ordered HfTe0.5Se0.5S, sheet | MACE-MPA-0 (machine-learned potential) | formation energy -1.35 eV atom⁻¹
Ca3GaAl2Sb (Imm2), (100) surface, 10.8 Å film | r²SCAN+D3(BJ)-ATM | electron work function 3.54 eV
intermetallic CoCu2 (C2/m), (100)-oriented surface, 12.2 Å film | DFT (PBEsol) | theoretical E_gap 0.00 eV
InGaO3 (indium gallium oxide) (R-3), (0001)-oriented surface, 4.8 Å film | DFT (PBEsol) | ionization potential (IP) 5.30 eV
Hg6SeTe5 (P3m1), Se_{i}⁰, 36-atom cell | DFT (PBEsol) | maximum host-atom displacement Δr_max 1.012 angstrom
FeCoNi (Imm2) | SevenNet-0 (machine-learned potential) | formation energy -0.04 eV atom⁻¹
Al2NP (R3m), O_{i}⁰, under -1.5% of biaxial strain in the (0001) plane (on the ordered crystal's own axes), 28-atom cell | DFT (PBEsol) | maximum host-atom displacement Δr_max 0.661 angstrom
intermetallic AuCuSn2 (Imm2), (010)-oriented surface, 15.7 Å film | DFT (PBE) | surface energy γ 0.92 J m⁻²
CuPt-ordered GaAlAs2 (R3m), (11-20) surface, 8.1 Å film | hybrid DFT (HSE06) | ionization potential (IP) 5.59 eV
rock-salt CsCl (Fm-3m), (001) surface, 13.8 Å film | MACE-MPA-0 (machine-learned potential) | surface energy γ 0.12 J m⁻²
rutile O2Sn, Al_{Sn}, 1 in 8 | DFT (PBE) (remark: doubtful) | cell spin magnetic moment 0.185 μB | maximum local spin moment 0.036 μB
Ta2W3Mo2 (Fmm2), Nb substituting for W (next to 4 Mo and 4 W), 8.33% Nb | DFT (PBEsol) | electronic DOS in a window of about ±0.4 eV centered on the Fermi energy 0.536 states/eV per atom
stishovite (O2Si), (100)-oriented surface, 8.4 Å film | DFT (PBEsol) | electron affinity (EA) 4.09 eV; vs measured: O2Si (amorphous): electron affinity 0.9 eV (300 K, approximate)
AgCrS2 (silver chromium sulfide) (R3m), (11-20)-oriented surface, 6.9 Å film | DFT (PBEsol) | surface energy γ 0.73 J m⁻²
CNNbW (P3m1) | DFT (PBE) | electronic DOS in a window of about ±0.4 eV centered on the Fermi energy 0.270 states/eV per atom
WO3 (tungsten oxide) (Cmcm), vanadium-on-W substitution, 1 in 8 | DFT (PBE) (remark: doubtful: the cells may differ in a second way, such as a distortion that only some of them made, so their differences needn't come from the stated change) | energy of substitution 1.82 eV